First-principles data

crystal, system, functional, remark, Fermi level above the amorphous La2O3 VBM at which charge states +1 and 0 have equal formation energy [eV]
V_O–H complex near the a-La2O3/a-SiO2 interface, 3.1 Å from interface 1 on the amorphous La2O3 side, r²SCAN, one site in one model; the glass itself may hold the carrier; the same calculation in HSE06 missed its lab check, 3.36